Simulation summary

Formula	Symmetry	System	Method	Remark	Result
Sb$_2$RuAlO$_6$	C2/m	-	r²SCAN	-	DOS within ~0.2 eV of E$_F$ 0.192 states/eV per atom; spin polarization near the Fermi level -87.18 %; largest local magnetic moment (spin contribution) 0.762 μB
WRuIr$_2$ intermetallic	Pmm2	uniaxially strained by +2% along [001]	r2SCAN+rVV10	-	DOS within ~0.2 eV of E$_F$ 0.523 states/eV per atom; mean magnitude of the group velocity on the Fermi surface 5.405 10⁵ m/s
L10 MnGa	P4/mmm	pressure: 6 GPa	LDA	-	DOS within ~0.2 eV of E$_F$ 0.495 states/eV per atom; mean magnitude of the group velocity on the Fermi surface 4.959 10⁵ m/s; spin polarization near the Fermi level -27.52 %; largest local magnetic moment (spin contribution) 2.372 μB
PtSi	Pm-3m	on the lattice of CoSi	GGA-PBEsol	-	DOS within ~0.2 eV of E$_F$ 0.215 states/eV per atom; mean magnitude of the group velocity on the Fermi surface 11.74 10⁵ m/s; C11 763.0 GPa; C12 766.3 GPa; C44 264.3 GPa; Voigt–Reuss–Hill shear modulus 81.74 GPa
chromium molybdenum nitride CrMoN$_2$	P-3m1	(0001) plane strained biaxially by -1.2%	WC	doubtful	DOS within ~0.2 eV of E$_F$ 0.665 states/eV per atom; mean magnitude of the group velocity on the Fermi surface 4.515 10⁵ m/s
rock-salt NbC	-	-	GGA-PBEsol	-	DOS within ~0.2 eV of E$_F$ 0.359 states/eV per atom; mean magnitude of the group velocity on the Fermi surface 8.240 10⁵ m/s
tin molybdenum telluride SnMoTe$_4$	P-6m2	-	LDA	-	DOS within ~0.2 eV of E$_F$ 0.397 states/eV per atom
InBSb$_2$	P3m1	-	r2SCAN+SOC	-	DOS within ~0.2 eV of E$_F$ 0.193 states/eV per atom; mean magnitude of the group velocity on the Fermi surface 4.177 10⁵ m/s
Tl2Cu2Cl3Br3	Cm	-	GGA-PBE	-	DOS within ~0.2 eV of E$_F$ 0.643 states/eV per atom
tantalum tungsten molybdenum phosphide TaW$_2$MoP$_4$	Pmm2	uniaxially strained by +3% along [100]	r²SCAN	-	DOS within ~0.2 eV of E$_F$ 0.382 states/eV per atom
Ag$_3$AuCu$_2$Sn$_2$ intermetallic	Amm2	pressure: 5 GPa	LAK	-	DOS within ~0.2 eV of E$_F$ 0.261 states/eV per atom
titanium hafnium tantalum silicide Ti$_2$HfTa$_2$Si$_5$	R3m	-	GGA-PBE	-	DOS within ~0.2 eV of E$_F$ 0.563 states/eV per atom